## In<sub>2</sub>AlN<sub>3</sub> [Imm2], on the lattice of Ga2AlN3
r2SCAN+D4 results
calculated lowest direct band-gap energy E<sub>dir</sub>: 1.731 eV